First-principles data

According to r2SCAN+rVV10, the band of the Si-H stretch of SiH3 bonded to Si (2 modes per cell) at the reacting site after the step Si2H6(g) → Si2H5* + H* (at two bonded surface atoms (bare Si and bare Si)) on otherwise H-covered Si(110) (1.3 nm² cell) (remark: the product may have lower forms) has an intensity-weighted ⟨ν̃_harm⟩ of 2206 1/cm, an anharmonic frequency (Morse estimate) of 2129 1/cm and an ω_harm (D in place of H) of 1583 1/cm.
According to rev-vdW-DF2, the band of the O-H stretch of weakly hydrogen-bonded OH bonded to Si (one mode per cell) at the reacting site after the step O-H* + SiH2I2 → O-SiH2I* + HI on amorphous SiO₂ surface with 4.1 OH groups per nm² (1.5 nm² cell) (remark: such values missed their lab check in r2SCAN+rVV10; one small patch, and a learned potential made the glass; the product may have lower forms) has a harmonic vibrational frequency of 3472 1/cm.
At the PBEsol at r2SCAN's lattice level, C on O's site next to Ti on Zr's site in monoclinic ZrO2 (P21/c) (charge +2, at a 3-fold site of O, C1 symmetry, local vibrational mode: the only one) (remark: its lab check passed, but had no case like this) shows a harmonic frequency of 897 1/cm.
At the r²SCAN level, a pair made of a N interstitial defect and a H interstitial defect in 4H-SiC (4H polytype, charge 0, Cs symmetry, local vibrational mode: the 2nd highest of 8, a bend or wag of H across its bond to C) shows a harmonic frequency of 1525 1/cm, a ν̃_harm (¹⁴N → ¹⁵N at the defect's N) of 1521 1/cm and a harmonic wavenumber for ¹²C → ¹³C isotopic substitution at a site 1.09 Å from the H atom of the defect of 1523 1/cm.
According to ωB97X-D3(BJ), gaseous GeH2I (name: iodogermyl radical) has a mode 1 harmonic frequency (6 modes sorted low to high) of 270 1/cm, a mode 2 harmonic frequency (6 modes sorted low to high) of 554 1/cm, a mode 3 harmonic frequency (6 modes sorted low to high) of 629 1/cm, a mode 4 harmonic frequency (6 modes sorted low to high) of 844 1/cm, a mode 5 harmonic frequency (6 modes sorted low to high) of 2112 1/cm and a mode 6 harmonic frequency (6 modes sorted low to high) of 2148 1/cm.
At the rev-vdW-DF2 level, the band of the Ge-O stretch of OH bonded to Ge (2 modes per cell) at the reacting site before the step O-H* + HfCl4 → O-HfCl3* + HCl on Ge(100)-(2×1) surface made up of H–Ge–Ge–OH dimers with all OH groups on one side of the row (1.3 nm² cell) shows an intensity-weighted ⟨ν̃_harm⟩ of 613 1/cm.
According to HSE06 at r2SCAN's lattice, a N-on-Ga antisite in gallium nitride (GaN) (charge +2, Cs symmetry, local vibrational mode: the 3rd highest of 7) has a harmonic frequency of 918 1/cm.
At the r2SCAN+rVV10 level, the band of the rock of CH3 bonded to Si (the 2nd highest in wavenumber of 3 such; one mode per cell) at the reacting site after the step N-H* + SiMe3Cl → N-SiMe2Cl* + CH4 on β-Si₃N₄(0001) surface terminated with 6.0 NH₂ and 6.0 NH per nm² (1.5 nm² cell) (remark: such values missed their lab check in r2SCAN+rVV10; the product may have lower forms) shows a harmonic vibrational frequency of 757 1/cm.
According to r2SCAN+rVV10, the band of the umbrella of SiH3 bonded to Si (2 modes per cell) at the reacting site after the step Si2H6(g) → SiH3* + SiH3* (at the two atoms of one dimer (bare Si and bare Si)) on 2×1-reconstructed (001) face of Si₀.₂₅Ge₀.₇₅ otherwise covered with hydrogen (2.5 nm² cell) (remark: the product may have lower forms) has an intensity-weighted ⟨ν̃_harm⟩ of 856 1/cm and an ω_harm (D in place of H) of 638 1/cm.
At the ωB97X-D3(BJ) level, gaseous PbF3 (name: lead trifluoride) shows a mode 1 harmonic frequency (6 modes sorted low to high) of 110 1/cm, a mode 2 harmonic frequency (6 modes sorted low to high) of 117 1/cm, a mode 3 harmonic frequency (6 modes sorted low to high) of 127 1/cm, a mode 4 harmonic frequency (6 modes sorted low to high) of 531 1/cm, a mode 5 harmonic frequency (6 modes sorted low to high) of 535 1/cm and a mode 6 harmonic frequency (6 modes sorted low to high) of 536 1/cm.
According to RPBE at r2SCAN's lattice, a pair made of a C-for-O substitution and a C-for-O substitution in monoclinic Ga₂O₃ (charge -2, at a 3-fold site of O, Ci but nearly C2h symmetry, local vibrational mode: the 2nd highest of 3, shared by the defect's C and C) (remark: its lab check passed, but had no case like this; may lie within the host's longitudinal optical band) has a harmonic frequency of 847 1/cm.
According to HSE06 at r2SCAN's lattice, a vacancy of Si next to interstitial H in Si2N2O (Cmc21) (charge -3, C1 symmetry, local vibrational mode: the only one, mainly a stretch of O-H) (remark: rough, as the stretch pulls hard on its neighbours) has a harmonic frequency of 3222 1/cm.
At the GGA-PBEsol level, the band of the rock of CH3 bonded to Si (mixed with the antisymmetric Si-C stretch of CH3 bonded to Si; the 3rd highest in wavenumber of 3 such; 3 modes per cell) at the reacting site after the step SiMe3(NMe2) → SiMe3* + NMe2* on clean (-111) facet of m-HfO₂ (1.3 nm² cell) (remark: such values missed their lab check in r2SCAN+rVV10; the product may have lower forms) shows an intensity-weighted ⟨ν̃_harm⟩ of 655 1/cm.
According to ωB97X-D3(BJ), gaseous TiCl2I (name: dichloroiodotitanium) has a mode 1 harmonic frequency (6 modes sorted low to high) of 74 1/cm, a mode 2 harmonic frequency (6 modes sorted low to high) of 78 1/cm, a mode 3 harmonic frequency (6 modes sorted low to high) of 88 1/cm, a mode 4 harmonic frequency (6 modes sorted low to high) of 272 1/cm, a mode 5 harmonic frequency (6 modes sorted low to high) of 456 1/cm and a mode 6 harmonic frequency (6 modes sorted low to high) of 512 1/cm.
At the rev-vdW-DF2 level, the band of the N-C stretch of C bonded to two C and N (mixed with the skeletal bend at C bonded to two C and N; C-C stretch of CH bonded to two C; one mode per cell) at the reacting site after the step aniline → NHPh* + H* (aniline dissociates at a bond to H) on bare Cu(111) surface (0.9 nm² cell) (remark: such values missed their lab check in r2SCAN+rVV10; the product may have lower forms) shows a harmonic vibrational frequency of 1207 1/cm.
According to ωB97X-D3(BJ), gaseous BOBr⁻ (doublet, anion of: bromooxoboron) has a mode 1 harmonic frequency (3 modes sorted low to high) of 191 1/cm, a mode 2 harmonic frequency (3 modes sorted low to high) of 437 1/cm and a mode 3 harmonic frequency (3 modes sorted low to high) of 1725 1/cm.
According to HSE06 at r2SCAN's lattice, an O interstitial in zinc oxide (ZnO) (charge 0, C1 but nearly Cs symmetry, local vibrational mode: the highest of 4, mainly a stretch of O-O) (remark: its lab check passed, but had no case like this) has a harmonic frequency of 1043 1/cm.
At the HSE06 at r2SCAN's lattice level, N on O's site next to interstitial H in bixbyite In2O3 (Ia-3) (charge 0, C1 symmetry, local vibrational mode: the 3rd highest of 4, a bend or wag of H across its bond to N) shows a harmonic frequency of 804 1/cm.
At the r²SCAN level, a pair made of a N-for-O substitution and a N-for-O substitution in indium gallium zinc oxide (InGaZnO₄) (P2/m) (Ga and Zn ordered in rows, charge +1, Ci but nearly C2h symmetry, local vibrational mode: the highest of 3 found about its light atoms, mainly a stretch of N-N) (remark: its lab check passed, but had no case like this; the defect has a further local mode, which wasn't calculated) shows a harmonic frequency of 997 1/cm and a harmonic vibrational wavenumber after double ¹⁴N → ¹⁵N substitution of the defect's two N atoms of 964 1/cm.
According to GGA-PBEsol, the band of the bend of OH bonded to Ta (the 2nd highest in wavenumber of 3 such; 2 modes per cell) on amorphous Ta2O5 with 4.7 OH per nm² (1.3 nm² cell) (remark: such values missed their lab check in r2SCAN+rVV10; one small patch, and a learned potential made the glass) has an intensity-weighted ⟨ν̃_harm⟩ of 597 1/cm.
At the RPBE level, a pair made of a Nb-for-W substitution and a N-for-Se substitution in 2H-WSe₂ (2H polytype, at the measured lattice, charge 0, Cs symmetry, local vibrational mode: the 2nd highest of 3, mainly a stretch of Nb-N) shows a harmonic frequency of 568 1/cm.
According to GGA-PBEsol, the band of the O-H stretch of hydrogen-bonded OH bonded to two Al and Mo (the lower in wavenumber of 2 such; one mode per cell) at the reacting site after the step O-H* + MoOCl4 → O-MoOCl3* + HCl on hydroxyl-covered (0001) face of alpha-Al₂O₃ with 15.3 bridged OH groups/nm² (1.4 nm² cell) (remark: such values missed their lab check in r2SCAN+rVV10; the product may have lower forms) has a harmonic vibrational frequency of 3232 1/cm.
At the rev-vdW-DF2 level, the band of the P-H stretch of PH bonded to Ga, In and P (one mode per cell) at the reacting site before the step PH3(g) + H* → PH2* + H2(g) (at a surface P atom; with one H on each dimer) on H-covered In0.5Ga0.5P(001)-2×2 (1.3 nm² cell) shows a harmonic vibrational frequency of 2306 1/cm.
According to ωB97X-D3(BJ), gaseous TiOF (name: fluorooxotitanium) has a mode 1 harmonic frequency (3 modes sorted low to high) of 170 1/cm, a mode 2 harmonic frequency (3 modes sorted low to high) of 631 1/cm and a mode 3 harmonic frequency (3 modes sorted low to high) of 1060 1/cm.